First-principles data

TaNiCu in P-6m2, (11-20) surface, 8.3 Å film
functional: WC
density of states within about 0.2 eV of the Fermi level: 0.944 states/eV per atom